DFT results

r²SCAN+rVV10 predicts that K4Zr3Se6 (R-3m, #166) has a formation energy per atom of -1.45 eV atom⁻¹.
r²SCAN predicts that CoNi2OsRhPt4 (I4mm, #107) has a formation energy per atom of -0.08 eV atom⁻¹.
HSE06 gives BaSi3O7 (P2_1/c, #14) a formation energy per atom of -3.00 eV atom⁻¹.
HSE06+D3 predicts that Sn3WS5 (Pc) has a formation energy per atom of -0.62 eV atom⁻¹.
r²SCAN gives Ag4HgCdGe2S8 (P-4, #81) a formation energy per atom of -0.37 eV atom⁻¹.
r²SCAN+U predicts that Ba7SrMn4O12 (Pm, #6) has a formation energy per atom of -2.58 eV atom⁻¹.
r²SCAN+rVV10 gives potassium octafluorotantalate(V) (P6_3mc, #186) a formation energy per atom of -3.44 eV atom⁻¹.
r²SCAN predicts that ScCo4B4 (P4_2/nmc, #137) has a formation energy per atom of -0.44 eV atom⁻¹.
r²SCAN predicts that Zr9Ta7N24 (R-3) has a formation energy per atom of -1.54 eV atom⁻¹.
r²SCAN gives Rb2Ba3Mo3Re2O20 (I4_1/a, #88) a formation energy per atom of -2.47 eV atom⁻¹.
r²SCAN+rVV10 gives Zr3Ni3As4 (I-43d, #220) a formation energy per atom of -0.96 eV atom⁻¹.
r²SCAN predicts that chalcopyrite BeSnP2 has a formation energy per atom of -0.29 eV atom⁻¹.